First-principles data

According to transition-state theory on rev-vdW-DF2//r2SCAN+rVV10, the etch step (*Si)2(*SiH)Si(NH2) + H2O(g) → (*Si)2Si(NH2)(OH) + *SiH2 (H2O breaking the Si-Si dimer bond) on Si(100)-(2×1), with one H on each dimer atom (1.18 nm² cell) (remark: r2SCAN+rVV10 missed its lab check on barriers) has a log10 of the rate of crossing the barrier in s⁻¹ (from the gas at 1 Torr, per free site, 25 °C) of -14.7, a log10 of the rate of crossing the barrier in s⁻¹ (from the gas at 1 Torr, per free site, 250 °C) of -7.6, a log10 of the rate of crossing the barrier in s⁻¹ (from the gas at 1 Torr, per free site, 600 °C) of -3.7, a log10 of the rate constant of crossing the barrier in s⁻¹ (from the adsorbed state, 25 °C) of -8.9, a log10 of the rate constant of crossing the barrier in s⁻¹ (from the adsorbed state, 250 °C) of 0.1 and a log10 of the rate constant of crossing the barrier in s⁻¹ (from the adsorbed state, 600 °C) of 4.8.
At the transition-state theory on ωB97M-V//r2SCAN+rVV10 level, the reaction O-Si(nPr)Cl2* + H2O → O-Si(nPr)Cl(OH)* + HCl (co-reactant's ligand exchange; following O-H* + Si(nPr)Cl3 → O-Si(nPr)Cl2* + HCl; the grafted Si is bonded to one O of the surface) on hydroxylated α-cristobalite SiO₂(101) with 4.9 single silanols per nm² (cell cross-section 1.63 nm² parallel to the surface) (remark: r2SCAN+rVV10 missed its lab check on barriers) shows a log10 of the rate of crossing the barrier in s⁻¹ (from the gas at 1 Torr, per free site, 100 °C) of -0.8, a log10 of the rate of crossing the barrier in s⁻¹ (from the gas at 1 Torr, per free site, 200 °C) of -0.3, a log10 of the rate of crossing the barrier in s⁻¹ (from the gas at 1 Torr, per free site, 300 °C) of 0.0, a log10 of the rate of crossing the barrier in s⁻¹ (from the gas at 1 Torr, per free site, 400 °C) of 0.3, a log10 of the rate constant of crossing the barrier in s⁻¹ (from the adsorbed state, 100 °C) of 3.3 and a log10 of the rate constant of crossing the barrier in s⁻¹ (from the adsorbed state, 200 °C) of 5.1.